Formula & Space group & Functional & Result \\
\hline
CuRbCl$_{3}$ & C2/c & DFT-r2SCAN & gap slope with pressure -135 meV/GPa; theoretical gap slope with log volume 2.06 eV; theoretical least direct gap slope with log volume 1.91 eV; log moment slope with log volume 0.15; hydrostatic bulk modulus 15.3 GPa \\
Cu$_{4}$IrZr & F$\bar{4}$3m & DFT-r2SCAN & states at the Fermi level 0.82 per eV per atom \\